Computed values

PET-OMat-S (machine-learned potential) gives InS (Pnnm) (-0.5% biaxial strain in the (100) plane) a ΔE vs. the undeformed cell of 0.174 meV per atom and a mean in-plane stress (negative in compression) of -0.215 GPa. SevenNet-0 (machine-learned potential) predicts that 6H-SiC (P6<sub>3</sub>mc) (+3% biaxial strain in the (11-20) plane, other dimensions held) has a ΔE vs. the undeformed cell of 27.67 meV per atom and a mean in-plane stress (negative in compression) of 13.38 GPa. r2SCAN predicts that Pb<sub>2</sub>SeTe (Pmm2) (+0.8% uniaxial strain along [010]) has a ΔE vs. the undeformed cell of 0.690 meV per atom and a uniaxial tensile stress (negative in compression) of 0.830 GPa. PET-OMAD-S (machine-learned potential) predicts that Li2PbGeS4 (I-42m) (+2.4% uniaxial strain along [001]) has a ΔE vs. the undeformed cell of 0.958 meV per atom and a uniaxial tensile stress (negative in compression) of 0.624 GPa.